Task: estimate the DFT-r2SCAN result for the La-Mg-Ir compound LaMgIr in Pnma.
Answer: stiffness matrix element C<sub>11</sub> 134 GPa, stiffness matrix element C<sub>12</sub> 68.0 GPa, stiffness matrix element C<sub>13</sub> 49.3 GPa, stiffness matrix element C<sub>22</sub> 119 GPa, stiffness matrix element C<sub>23</sub> 74.8 GPa and stiffness matrix element C<sub>33</sub> 114 GPa

Task: estimate the DFT-r2SCAN result for Sc<sub>2</sub>VRu<sub>5</sub>B<sub>2</sub> (scandium vanadium ruthenium boride) in P4/mbm.
Answer: ρλ product along the least favorable axis 23.0 ×10⁻¹⁶ Ω m²